Simulation summary

| crystal | system | method | remark | principal ⁷⁵As hyperfine value (smallest in size) [MHz] | principal ⁷⁵As hyperfine value (middle in size) [MHz] | principal ⁷⁵As hyperfine value (largest in size) [MHz] |
|---|---|---|---|---|---|---|
| wurtzite GaN | ($\mathrm{As_{N}}$ + $\mathrm{F_{i}}$) complex, charge 0, spin 1/2, about Cs symmetry, nucleus: As with 1 F at 2.15 Å and 4 Ga at 2.30 to 2.40 Å, part of the defect and with the most spin | HSE06 hybrid DFT | this charge is never the stable one; the isotropic part lacks core polarization; in a test radical the isotropic part was over 25% off the all-electron value | -118 | -124 | 395 |